Calculated properties

| Formula | Space group | System | Method | Volume [Å³ per atom] |
|---|---|---|---|---|
| Sc2HfO5 | Cmc2_1 | - | MACE-MPA-0 (machine-learned potential) | 14 |
| ordered Zn0.5Hg0.5Se0.75Te0.25 | Pm | under 4 GPa | Stillinger-Weber (force field) | 25 |